TiGeSi (space group Cmcm) by r²SCAN => mean atomic volume 15.1 A^3/atom
MgBi₂Te₄ (space group R3̄m) by r²SCAN => mean atomic volume 33.8 A^3/atom